kotulskite (PdTe) by r²SCAN → total magnetic moment per atom 0.00 μ_B/atom
RbGeBr3 (Cc) by r²SCAN+rVV10 → total magnetic moment per atom 0.00 μ_B/atom